First-principles data

Within r2SCAN, Ni5Sb5V3 (C2, monoclinic) is found to have a splitting of the top two valence bands of 0.20 eV.